Computed values

compound, space group, system, method, remark, result
threefold-coordinated N with a dangling bond (bonded to two Ga and one Al) near SiO2/Al0.25Ga0.75N interfaces on polar Al0.25Ga0.75N faces, -, "0.8 Å into the Al0.25Ga0.75N from interface 2, the N face, (000-1), of Al0.25Ga0.75N against SiO2, total charge 0, reaction: N-H + H′2 → N-H′ + HH′", r2SCAN, one path at one site in one model; not checked against measurements, forward barrier 2.17 eV; reverse barrier 2.17 eV; reaction energy (final less initial state) 0.00 eV
the reaction Al(CH3CH(CH2)CH3)2I* → Al(CH3CH(CH2)CH3)2* + I* on Al-terminated Al3Ti(110), -, -, harmonic transition-state theory on RPBE//rev-vdW-DF2, "no saddle, as the path falls straight to the products; further bonds break past the saddle", "log10 of the forward rate constant in s⁻¹ (200 °C) 11.7; log10 of the forward rate constant in s⁻¹ (300 °C) 11.8; log10 of the forward rate constant in s⁻¹ (400 °C) 11.9; log10 of the backward rate constant in s⁻¹ (300 °C, per site at unit coverages) 7.7; log10 of the reaction probability per collision from the gas (300 °C) -7.3"
CH3OH* → CH2OH* + H* step on the (211) facet of Rh precovered with 1.7 hfac per nm², -, "1.78 nm² cell, hfac: hexafluoroacetylacetonate", RPBE//rev-vdW-DF2, not checked against measurements; the layer has a lower arrangement that the search missed; the search may have missed a lower arrangement of the layer, reaction energy (each species adsorbed separately) 0.03 eV
diamond cubic silicon, Fd-3m, "substitutional Bi atom neighboring a native Si interstitial (Bi(Si)–Si(i)), net spin 1 μB at charge +2 and 0 μB at charge +1, in a metastable form at charge +2", r2SCAN, one charge is never the lowest (negative U); the pair isn't bound at some charges; one vibration describes it poorly; such values missed their lab check, "Huang Rhys factor (charge +2, from the geometry of charge +1) 17; effective phonon energy (charge +2, along the +2/+1 configuration coordinate) 24 meV; effective phonon energy (charge +1, along the +2/+1 configuration coordinate) 18 meV"
"chlorinated monoclinic HfO2(-111), with 2.3 terminal Cl and 6.9 bridging Cl per nm²", -, "surface Hf atom (bonded to 4 O and 3 Cl, and to O of the adsorbate; 1.9 Å below the adsorbate-free surface's top heavy atom) beside intact adsorbed MeOH, coverage 0.76 per nm²", HSE06 ΔSCF on r²SCAN+rVV10 geometries, "its lab check passed, but had no case like this; less sure for a transition metal in a compound", core-level Hf 4f7/2 binding-energy shift (relative to the substrate's own line) 0.38 eV
cubic trimolybdenum silicide (Mo3Si), Pm-3n, "solute Cr atoms, rich limits set by the pure elements or spontaneous vacancies, ignoring other compounds", r2SCAN, not checked against measurements, "equilibrium activation energy of diffusion as an interstitial, from its most stable site (Mo-rich) 6.50 eV; equilibrium activation energy of diffusion as an interstitial, from its most stable site (Si-rich) 6.94 eV"
hexagonal La2O3, P-3m1, "Cr on La's site, charge -1, spin 2, about C1 symmetry, nucleus: La with 7 O at 2.34 to 2.96 Å, 3.98 Å from the atom with the most spin", PBEsol on HSE06 geometries, -, net spin on the atom (in its Voronoi cell) 0.006 electrons
substitutional Re on the W site in amorphous W4N, -, mean over sites, r2SCAN, not checked against measurements; a learned potential made the glass; some hops differ from the host atom's; sites were chosen for an easy hop of the host's atom, binding energy to a neighbouring W vacancy (positive if they attract) -0.04 eV; activation energy of the vacancy hop relative to W's own (barrier difference less binding) 0.32 eV
amorphous InGaO_x (In/Ga = 2/1), -, "O atom (neighbours Ga at 1.80 Å (which has 4 O), In at 2.05 Å (6 O), In at 2.11 Å (6 O)), defect-free, quenched sample 1, rearranged to a lower form, 1 eV broadening, energy scale calibrated to ZnO's measured peak", r²SCAN with a full core hole, not checked against measurements; a learned potential made the glass, peak cross-section of the O K-edge absorption (1st of 2 peaks) 1.02 Mb; peak cross-section of the O K-edge absorption (2nd of 2 peaks) 0.94 Mb
"W(110) surface, no adsorbates or surface termination groups", -, "reaction SiCl4 → SiCl3* + Cl* (dissociative adsorption), 1.13 nm² cell", r²SCAN+rVV10, this method missed its lab check on barriers; no saddle was found, activation barrier (from the start of the path) 0.00 eV
amorphous In-Ga-Zn-O (In:Ga:Zn = 1:4:1), -, "Ga atom (bonded to 4 O; to 5 O without the defect; 2.23 Å from the defect) at an O vacancy (charge +2; the missing O was bonded to 1 In and 3 Ga; nearest metals Ga at 2.1 Å, Ga at 2.2 Å, Ga at 2.3 Å, In at 2.5 Å and Ga at 3.1 Å)", LAK on r²SCAN geometries, such values missed their lab check; a learned potential made the glass; includes a lasting rearrangement of the glass, quadrupole coupling C_Q of ⁷¹Ga 11.7 MHz
protonolysis reaction ScBr3(g) + PH3(g) → Sc(PH2)Br2(g) + HBr(g), -, -, collision-limit rate theory on ωB97M-V//ωB97X-D3(BJ), "this method missed its lab check on rates; no saddle was found, and the real rate may be far lower", "log10 of an upper bound on the rate constant in cm³ molecule⁻¹ s⁻¹ (100 °C, high-pressure limit) -30.2; log10 of an upper bound on the rate constant in cm³ molecule⁻¹ s⁻¹ (200 °C, high-pressure limit) -25.5; log10 of an upper bound on the rate constant in cm³ molecule⁻¹ s⁻¹ (300 °C, high-pressure limit) -22.4; log10 of an upper bound on the rate constant in cm³ molecule⁻¹ s⁻¹ (400 °C, high-pressure limit) -20.2"